{"compound": "cubic NiPt7", "space_group": "Fm-3m", "system": "uniaxial strain ∥ [111]: -2%", "method": "HSEsol", "density of electronic states g(E) within roughly 0.2 eV on either side of the Fermi level [states/eV per atom]": 0.569, "near-E_F spin polarization [%]": -4.37, "highest spin magnetic moment among all atomic sites [μ_B]": 1.484}
{"compound": "cubic AlZnAgPd", "space_group": "F-43m", "method": "PET-OMat-S (machine-learned potential)", "cell volume per atom [Å³ per atom]": 15.3}
{"compound": "monoclinic C2H6Hg2O6S2", "space_group": "C2/c", "system": "external pressure of 6 GPa", "method": "rVV10", "m_h* (harmonic average over directions) [m₀]": 1.463}
{"compound": "SrCuTeO6", "space_group": "P-31c", "method": "PET-OMat-S (machine-learned potential)", "cell volume per atom [Å³ per atom]": 14.0}
{"compound": "tetragonal Sn4Fe5Si", "space_group": "P4/mmm", "method": "PBEsol", "cell volume per atom [Å³ per atom]": 13.8}
{"compound": "cubic Rh3W", "space_group": "Pm-3m", "method": "HSEsol", "density of electronic states g(E) within roughly 0.2 eV on either side of the Fermi level [states/eV per atom]": 0.496, "average Fermi velocity [10⁵ m/s]": 5.163, "modulus of rigidity (Hill average) [GPa]": 184.8, "Young's modulus (Voigt–Reuss–Hill average) [GPa]": 471.2, "ΔE (vs. P63/mmc phase) [meV per atom]": 51.40, "Voigt-Reuss-Hill Poisson ratio ν_VRH": 0.275}
{"compound": "Nb3Co", "space_group": "P4/mmm", "system": "on the lattice of Nb3Ru", "method": "AM05+SOC", "magnetization M [μB per atom]": 0.25}
{"compound": "rhombohedral MnAuO2", "space_group": "R-3m", "method": "PET-OMat-S (machine-learned potential)", "cell volume per atom [Å³ per atom]": 13.2}
{"compound": "RbScTe2", "space_group": "R-3m", "method": "AM05", "c13 [GPa]": 18.37, "c33 [GPa]": 56.40, "c44 [GPa]": 19.61, "Voigt-Reuss-Hill Poisson ratio ν_VRH": 0.249, "longitudinal sound speed in the polycrystalline material [km s⁻¹]": 3.375, "polycrystalline shear wave velocity [km s⁻¹]": 1.951}
{"compound": "cubic AgLaKFrCl6", "space_group": "F-43m", "method": "PBEsol", "lowest Γ-point phonon frequency excluding acoustic modes (imaginary reported as negative) [cm⁻¹]": -53.02, "ε_∞ (isotropic average)": 3.214, "reflectance at 589 nm [%]": 10.08, "RI at 589 nm": 1.930, "imaginary part of the refractive index at 589 nm": 0.000, "RI at 193 nm": 1.789}
{"compound": "tetragonal lithium hexafluorotitanate (Li2TiF6)", "space_group": "P42/mnm", "system": "(100) in-plane biaxial strain of +0.8%", "method": "HSE12", "computed band-gap energy [eV]": 7.34}
{"compound": "orthorhombic CuPtWNb", "space_group": "Pmm2", "system": "external pressure of 8 GPa", "method": "HSE06", "computed band-gap energy [eV]": 0.00}
{"compound": "trigonal CrV2S4Se2", "space_group": "P3m1", "system": "(0001) in-plane biaxial strain of +0.75%", "method": "HSE06", "remark": "doubtful: the run may have ended in a false, metastable or unconverged electronic or spin state", "magnetization M [μB per atom]": 0.22}
{"compound": "hexagonal Au3AgNi8", "space_group": "P-6m2", "method": "PBEsol", "magnetization M [μB per atom]": 0.28}
{"compound": "Cu2CdHfSe4", "space_group": "Ama2", "method": "PBEsol", "energy relative to the ordered I-42m structure [meV per atom]": 64.35}
{"compound": "tetragonal Ag3ZnTi4Zr4", "space_group": "I4mm", "method": "r²SCAN+SOC", "computed band-gap energy [eV]": 0.00}
{"compound": "PbZrO3", "space_group": "Pbam", "system": "+3% biaxial strain in the (001) plane", "method": "DD-PBE0", "computed band-gap energy [eV]": 4.07}
{"compound": "triclinic C10H8ClP3", "space_group": "P-1", "method": "DSH", "computed E_g (direct) [eV]": 3.830}
{"compound": "rhombohedral VNiCo4S8", "space_group": "R3m", "method": "r2SCAN", "computed band-gap energy [eV]": 0.00}
{"compound": "cubic NpCs2Br6", "space_group": "Fm-3m", "method": "PBEsol", "formation energy from the elements [eV atom⁻¹]": -1.66, "measured": "formation enthalpy = -1682.3 kJ/mol (298.15 K)"}
{"compound": "orthorhombic Al5Sb3Te3", "space_group": "Pmm2", "system": "(001) in-plane biaxial strain of +0.5%", "method": "HSE06", "cell volume per atom [Å³ per atom]": 31.1}
{"compound": "tetragonal NiCoP", "space_group": "P4/nmm", "system": "(100) in-plane biaxial strain of +1.5%", "method": "PBEsol", "total energy per atom referenced to zero strain [meV per atom]": 4.849, "half-trace of the in-plane stress tensor (compression negative) [GPa]": 4.910}
{"compound": "Hf4ZrTiS2Se10", "space_group": "P1", "system": "+1% biaxial strain in the (001) plane", "method": "rev-vdW-DF2", "total energy per atom referenced to zero strain [meV per atom]": 1.112, "half-trace of the in-plane stress tensor (compression negative) [GPa]": 0.805}
{"compound": "monoclinic GaSc4YN6", "space_group": "P2/m", "system": "uniaxial strain ∥ [100]: +1.5%", "method": "SevenNet-l3i5 (machine-learned potential)", "total energy per atom referenced to zero strain [meV per atom]": 2.387, "uniaxial stress (+ tensile, − compressive) [GPa]": 4.221}
{"compound": "monoclinic MnAgNaTe2", "space_group": "Cm", "system": "external pressure of 1.5 GPa", "method": "PBEsol", "m_h* (harmonic average over directions) [m₀]": 0.313, "highest spin magnetic moment among all atomic sites [μ_B]": 4.031}
{"compound": "cubic PtRuP", "space_group": "F-43m", "method": "PBEsol", "cell volume per atom [Å³ per atom]": 14.2}
{"compound": "Cr3Co", "space_group": "Cmcm", "method": "PBEsol", "remark": "doubtful", "density of electronic states g(E) within roughly 0.2 eV on either side of the Fermi level [states/eV per atom]": 0.790, "near-E_F spin polarization [%]": 52.20, "highest spin magnetic moment among all atomic sites [μ_B]": 1.165}
{"compound": "orthorhombic Li3BrI2", "space_group": "Imm2", "method": "LDA", "cell volume per atom [Å³ per atom]": 28.1}
{"compound": "tetragonal PdFeCo2", "space_group": "P4/nmm", "method": "HSE06", "magnetization M [μB per atom]": 1.80}
{"compound": "Ag3PO4", "space_group": "I-42m", "method": "RPA@r²SCAN", "formation energy from the elements [eV atom⁻¹]": -1.18, "measured": "Ag3PO4 (P-43n): formation enthalpy = -1005 kJ/mol (298 K)"}
{"compound": "SnSSe", "space_group": "P63mc", "system": "+2% biaxial strain in the (0001) plane", "method": "rev-vdW-DF2", "cell volume per atom [Å³ per atom]": 25.3}
{"compound": "monoclinic AgKO2", "space_group": "C2/c", "method": "vdW-DF2", "formation energy from the elements [eV atom⁻¹]": -0.94}